DFT results

1. cubic sodium monoxide (Fm-3m, no. 225), +2.4% axial strain along [111] at fixed cross-section: LDA lowest zone-center optical phonon frequency (negative if imaginary) 243.8 cm-1, ε_∞ (isotropic average) 3.166, mean long-wavelength refractive index 1.779